Simulation summary

We ran r²SCAN+rVV10 on a short-circuited W(110)/Hf0.5Zr0.5O2(001)/W(110) capacitor with a polar Pca2_1 film (8 cation planes thick, ordered alloy, bcc W strained to fit the film, abrupt single-domain model, polarization counted from cubic fluorite, with 1 O removed for each outermost cation at its top interface, at the top electrode) (remark: this method missed its lab check; includes any change in the interface's bonding) and found that its electron barrier with polarization pointing away from the electrode minus that with it pointing toward the electrode is 1.04 eV, its ΔφBn on switching P from pointing toward the electrode to pointing away from it, scaled to the thick-film limit is 1.10 eV and its λ_eff is 0.089 Å.